First-principles data

crystal, space group, functional, theoretical band gap [eV]
In4HfCs4SiP8, "I222, orthorhombic", hybrid DFT (HSE06), 2.35
W2O7, "R3, rhombohedral", DFT (r2SCAN), 2.38